Calculations on Cl_S in 2H-tantalum disulfide (space group P6_3/mmc, hexagonal) (site fraction 1/16) with r²SCAN+D3(BJ) yield a cell length a of 3.318 Å, a c-axis lattice parameter of 12.17 Å, a doped-site bond distance d_avg, averaged over the 3 nearest neighbours of 2.585 Å and a per-atom volume change ΔV/V_0 of 0.532 %. Calculations on Br1 Cl5 Hg1 In1 Tl1 (space group P1, triclinic) with DFT (PBEsol) yield a longitudinal sound speed in the polycrystalline material of 2.313 km s⁻¹, a S-wave velocity of the polycrystalline material of 1.061 km s⁻¹ and a Debye temperature (elastic) of 113.9 K. Calculations on Ir2 Si1 (space group Pnma, orthorhombic) with DFT-LDA yield an electronic density of states near the Fermi level (within about 0.4 eV) of 0.497 states/eV per atom. With r²SCAN+D3(BJ), we obtain for Rh_Al (4-fold site) in rhombohedral aluminum carbide (site fraction 1/28) a substitution energy of 4.12 eV. With r2SCAN meta-GGA, we obtain for Cd substituting for Al (site 2 of 2) in Ga2AlAs3 (space group R3) (1 in 4) a cell length a of 6.942 Å, a c-axis lattice parameter of 19.98 Å, a doped-site bond distance d_avg, averaged over the 4 nearest neighbours of 2.596 Å and a per-atom volume change ΔV/V_0 of 1.590 %. Calculations on Sb2 Se1 Te2 (space group Cm, monoclinic) with PET-OMat-S+D3(BJ) (machine-learned potential) yield a formation energy per atom of -0.17 eV atom⁻¹. With HSE06+D3(BJ), we obtain for a 2D sheet of Co1 Mn1 O4 (space group C2/m, monoclinic) (thickness of 2 layers) a computed energy band gap of 2.65 eV. Calculations on Ac1 N4 V1 Zn2 (space group I-42m, tetragonal) with SevenNet-0 (machine-learned potential) (remark: without LO-TO splitting) yield an ω_max(Γ) of 734 1/cm. Calculations on Pb_As in As1 Ba1 P1 Ru2 (space group I4mm, tetragonal) (site fraction 1/5) with r²SCAN+rVV10 yield a substitution energy of 2.20 eV. With AM05, we obtain for a neutral Ge vacancy in YbMn2Ge2 (space group I4/mmm) (25-atom cell) (remark: 4f moments left out) an electronic density of states near the Fermi level (within about 0.4 eV) of 0.695 states/eV per atom, a spin polarisation in the vicinity of the Fermi level of -22.23 %, a total spin magnetic moment of the cell of 22.13 Bohr magnetons and a maximum atom-resolved spin moment of 2.586 Bohr magnetons. Calculations on Ga_Au (site 1 of 3) in Au4 Ca3 (space group R-3, rhombohedral) (site fraction 1/16) with r²SCAN+SOC yield an electronic density of states near the Fermi level (within about 0.4 eV) of 0.437 states/eV per atom. When Pb3O4 (P42/mbc) is measured, the band gap is 2.1 eV (diffuse reflectance spectroscopy). With ωB97X, we obtain for lead(II,IV) oxide (space group Pbam, orthorhombic) a computed largest spacing between adjacent energy levels near the Fermi level of 6.472 eV and a computed highest occupied to lowest unoccupied eigenvalue gap of 6.472 eV. Calculations on Zn_Ga (site 4 of 5) in Al1 Ga5 N1 P5 (space group Pm, monoclinic) (site fraction 1/10) with r2SCAN meta-GGA yield a cell length a of 5.278 Å, a unit-cell parameter b of 3.712 Å, a c-axis lattice parameter of 11.35 Å, a doped-site bond distance d_avg, averaged over the 4 nearest neighbours of 2.338 Å and a per-atom volume change ΔV/V_0 of -0.447 %. Calculations on La_Y in Al1 Sc2 Y1 (space group P4/mmm, tetragonal) (site fraction 1/8) with DFT (PBEsol) yield a substitution energy of 0.27 eV. With TM, we obtain for Ag1 Cu2 P1 S4 (space group Pmn2_1, orthorhombic) a computed largest spacing between adjacent energy levels near the Fermi level of 1.284 eV and a computed highest occupied to lowest unoccupied eigenvalue gap of 1.284 eV. With HSE06 hybrid DFT, we obtain for Al_Sc^{×} in Al1 Pt6 Sc1 (space group P4/mmm, tetragonal) (32 atoms per supercell, pure elements as reference) (remark: doubtful: it includes the strain energy of another functional's geometry) a defect formation energy of 1.68 eV.